A neutral Al vacancy (next to 4 Al, 4 Pt and 4 Ti) in Ti2PtAl3 (space group Cmmm) (36-atom cell, from the pure elements) was studied in AM05 (remark: doubtful: it includes the strain energy of another functional's geometry), where its energy of formation equals 2.38 eV.